{"formula": "InPdAu3", "sg": "P3m1, no. 156", "xc": "optB86b-vdW", "remark": "doubtful: it includes the strain energy of another functional's geometry", "formation energy [eV/atom]": -0.06}
{"formula": "Rh3Zn3Ti2", "sg": "R-3m, no. 166", "case": "2 + 2 superlattice", "xc": "r²SCAN", "formation energy [eV/atom]": -0.51}
{"formula": "Ag2BaSbAs", "sg": "I4mm, no. 107", "case": "3 + 3 superlattice", "xc": "GGA-PBEsol", "formation energy [eV/atom]": -0.50}
{"formula": "GaAlAg2O4", "sg": "R-3m, no. 166", "case": "1 + 1 superlattice", "xc": "HSE", "formation energy [eV/atom]": -1.65}
{"formula": "Ta2Al3", "sg": "C2/m", "measured": "Ta2Al3 (phase not stated): formation enthalpy = -94.6 kJ/mol (298 K, Knudsen effusion mass spectrometry)", "xc": "RPA@r2SCAN", "formation energy [eV/atom]": -0.25}
{"formula": "SnInPt2Ba2Ge4", "sg": "P4mm, no. 99", "case": "1 + 1 superlattice", "xc": "PET-MAD-S 1.6 (machine-learned potential)", "formation energy [eV/atom]": -0.67}
{"formula": "Al2InScSb4", "sg": "P3m1, no. 156", "case": "2 + 2 superlattice", "xc": "r²SCAN", "formation energy [eV/atom]": -0.23}
{"formula": "Sn2K4Ge2As2SbP", "sg": "Cm, no. 8", "case": "1 + 1 superlattice", "xc": "LAK", "remark": "doubtful: it includes the strain energy of another functional's geometry", "formation energy [eV/atom]": -0.35}
{"formula": "AgCuPd4La4", "sg": "Pmma, no. 51", "case": "2 + 2 superlattice", "xc": "GGA-PBEsol", "formation energy [eV/atom]": -0.58}
{"formula": "NbZrBa2O6", "sg": "P4/mmm, no. 123", "case": "1 + 1 superlattice", "xc": "MACE-MPA-0 (machine-learned potential)", "formation energy [eV/atom]": -3.13}
{"formula": "Ga2AlInSe2S2", "sg": "P3m1", "case": "1 + 1 superlattice", "xc": "r2SCAN+D3(BJ)", "formation energy [eV/atom]": -0.77}
{"formula": "mercury thioindate (HgIn2S4)", "sg": "I-4, no. 82", "xc": "LDA", "remark": "doubtful: it includes the strain energy of another functional's geometry", "formation energy [eV/atom]": -0.55}
{"formula": "ZrCo2Si2", "sg": "I4/mmm, no. 139", "xc": "r²SCAN", "formation energy [eV/atom]": -0.77}
{"formula": "SbAs5", "sg": "Cm, no. 8", "xc": "RPA@r2SCAN", "remark": "doubtful: it includes the strain energy of another functional's geometry", "formation energy [eV/atom]": 0.03}
{"formula": "Mn2CoSn", "sg": "F-43m", "xc": "GGA-PBEsol", "remark": "doubtful", "formation energy [eV/atom]": 0.05}
{"formula": "Mg2AuAgY4", "sg": "P4/nmm, no. 129", "case": "2 + 2 superlattice", "xc": "GGA-PBEsol", "formation energy [eV/atom]": -0.30}
{"formula": "diindium monoxide (In2O)", "case": "ultrathin sheet", "xc": "r2SCAN+D3(BJ)", "formation energy [eV/atom]": -0.72}
{"formula": "InCuSeS", "sg": "Pm, no. 6", "case": "2 + 2 superlattice", "xc": "GGA-PBEsol", "formation energy [eV/atom]": -0.46}
{"formula": "MoZrSe4", "sg": "Cm, no. 8", "xc": "rVV10", "formation energy [eV/atom]": -0.79}
{"formula": "Mo2Ta", "sg": "Fd-3m, no. 227", "xc": "MS-B86bl", "remark": "doubtful: it includes the strain energy of another functional's geometry", "formation energy [eV/atom]": 0.07}
{"formula": "TiMgGa", "sg": "P63/mmc", "xc": "HSE", "formation energy [eV/atom]": -0.18}
{"formula": "niobium monoselenide (NbSe)", "sg": "P-6m2, no. 187", "xc": "PET-OMat-S (machine-learned potential)", "formation energy [eV/atom]": -0.54}
{"formula": "CdY3N", "sg": "P4/mmm, no. 123", "xc": "WC", "remark": "doubtful: it includes the strain energy of another functional's geometry", "formation energy [eV/atom]": -0.91}
{"formula": "AuCO3", "sg": "R-3c, no. 167", "xc": "GGA-PBEsol", "formation energy [eV/atom]": -0.64}